Computed values

| compound | case | method | remark | shortest bond length between an N atom of the adsorbate and an Hf atom of the surface [Å] | N-H(ads)···O hydrogen bond length (shortest, H···O) [Å] | largest change in carbon-nitrogen bond length on adsorption [Å] | largest change in nitrogen-hydrogen bond length on adsorption [Å] |
|---|---|---|---|---|---|---|---|
| aniline adsorbed on amorphous HfO2 with 6.7 OH per nm² | coverage 0.84 per nm², intact | r²SCAN+rVV10 | one small patch, and a learned potential made the glass | 2.46 | 1.85 | 0.029 | 0.027 |